C, sheet, two layers, parallel, C over C
functional: rVV10
remark: doubtful
WF: 4.32 eV

orthorhombic ordered Ti0.5Hf0.5S2 (Cmmm)
functional: PET-OMAD-S (machine-learned potential)
mean atomic volume: 20.5 Å3/atom

cubic perovskite CsHgF3 (Pm-3m)
functional: GW (G₀W₀@PBE)
calculated E_gap: 2.31 eV

anti-K2NiF4-type Ca4P2O
functional: PBE0@PBE
calculated E_gap: 2.85 eV

trigonal ordered Al0.5Ga0.5Sb (P3m1)
functional: MACE-MPA-0 (machine-learned potential)
enthalpy of formation: -0.17 eV/atom

WO2, isolated sheet, two monolayers stacked with a 180° twist, oxygen above tungsten
functional: PBE0@PBE
calculated E_gap: 2.72 eV

cubic SnRbBr3 (Pm-3m)
functional: PBE+D3(BJ)
electron effective mass: 0.08 m_e

tetragonal AuAg (P4/mmm), superlattice with a 1 + 1 repeat
functional: PBEsol
remark: doubtful: the k-mesh, or the interpolation on it, may be too coarse
density of states within about 0.4 eV of the Fermi energy: 0.266 states/eV per atom

orthorhombic Ge2N2O (Cmc2_1)
functional: PBE
reciprocal of the direction-averaged inverse hole effective mass: 1.675 m_e

Bi2Te3, isolated sheet
functional: LDA
E_vac − E_CBM: 4.57 eV

ordered InSe0.5S0.5, isolated sheet, two stacked monolayers, same orientation, selenium over hollow sites
functional: PBE+D3(BJ)
unit-cell edge length a: 3.939 Å
average nearest-neighbour interatomic distance: 2.593 Å
thickness between the outermost atoms: 13.46 Å
interlayer separation d (center to center): 8.189 Å

orthorhombic ordered InAs0.25P0.25Sb0.5 (P222_1), superlattice with a 2 + 2 repeat
functional: PET-MAD-S 1.6 (machine-learned potential)
B0: 51 GPa

GeC, isolated sheet, 180°-twisted bilayer, C-on-C stacking
functional: PBE
ionization potential (IP): 4.66 eV

orthorhombic ordered Cd0.5Hg0.5S0.5Se0.5 (P222), superlattice with a 2 + 2 repeat
functional: PET-MAD-S 1.6 (machine-learned potential)
Voigt–Reuss–Hill shear modulus: 13.88 GPa
modulus of elasticity (Hill average): 38.23 GPa
Poisson's ratio (Voigt–Reuss–Hill average): 0.377
vL (polycrystal): 3.315 km s⁻¹
transverse acoustic velocity vT in polycrystalline form: 1.473 km s⁻¹
elastic Debye temperature θD: 163.9 K

InGaP2 (Pmc21), 1 + 1 superlattice
functional: PBE
reciprocal of the direction-averaged inverse hole effective mass: 0.178 m_e

trigonal CrAlTa2Ti4C4 (P-3m1), superlattice with a 2 + 2 repeat
functional: PET-OMat-S (machine-learned potential)
B0: 200 GPa

HfVRe (Imma)
functional: PET-OMAD-S (machine-learned potential)
enthalpy of formation: -0.35 eV/atom

WSeTe, isolated sheet, 2L, parallel, top-layer Te over bottom-layer W
functional: PBE+D3(BJ)
remark: doubtful
E_vac − E_CBM: 4.48 eV

trigonal WNbSeSTe2 (P3m1), superlattice with a 2 + 2 repeat
functional: PBE+D3(BJ)
mean atomic volume: 21.9 Å3/atom

MgCl2, isolated sheet, 2L, θ = 0°, Cl aligned over a deeper Cl atom
functional: PBE+D4
bilayer binding energy: 0.148 J m-2

211 MAX phase AlTi2C
functional: PBEsol
enthalpy of formation: -0.76 eV/atom

InSe, isolated sheet, 180°-twisted bilayer, Se-on-Se stacking
functional: PET-MAD-S 1.6+D3(BJ) (machine-learned potential)
bilayer binding energy: 0.156 J m-2

Sb4S2TeSeI4 (Pm), 1 + 1 superlattice
functional: PET-MAD-S 1.6+D3(BJ) (machine-learned potential)
mean atomic volume: 32.0 Å3/atom

TaNbPSbS2 (Pm), 2 + 2 superlattice
functional: PBE
enthalpy of formation: -0.63 eV/atom

orthorhombic NiMnAs (Pmm2)
functional: MS2
total magnetic moment per atom: 0.75 Bohr magnetons per atom

Ba2F2IBr (P21/m), 2 + 2 superlattice
functional: PBEsol
mean I–neighbor distance (18 nearest neighbors): 3.886 Å
mean Br–neighbor distance (18 nearest neighbors): 3.850 Å

tetragonal ordered CsSnI0.5Br2Cl0.5 (P4/mmm), superlattice with a 2 + 2 repeat
functional: PET-OMat-S (machine-learned potential)
enthalpy of formation: -1.36 eV/atom

monoclinic GaAlIn4N6 (Pm), superlattice with a 1 + 1 repeat
functional: PET-OMAD-S+D3(BJ) (machine-learned potential)
enthalpy of formation: -0.33 eV/atom

InAlAs2 (Pmc21)
functional: PBEsol
mean atomic volume: 25.3 Å3/atom

rhombohedral ordered NbMo1.5W1.5 (R-3m), superlattice with a 1 + 1 repeat
functional: PBEsol
mean atomic volume: 15.9 Å3/atom

NbSSe, isolated sheet
functional: PBE+D3(BJ)
unit-cell edge length a: 3.371 Å
average nearest-neighbour interatomic distance: 2.510 Å
thickness between the outermost atoms: 3.243 Å

ZrAsBr, sheet
functional: PBE+D3(BJ)
calculated E_gap: 1.66 eV